First-principles data

| crystal | symmetry | method | zero-point shift of the gap at a fixed lattice, with r2SCAN's phonons [meV] | shift of the gap at 300 K at a fixed lattice, with r2SCAN's phonons [meV] |
|---|---|---|---|---|
| MgZn₂S₃ | No. 36 | r²SCAN's harmonic phonons | -142 | -257 |